First-principles data

crystal, space group, method, dimensionless screened Coulomb repulsion μ
La₃Ir₂, R-3, a calculation of the electrons' pair interaction (RPA screening on LDA's bands), 0.29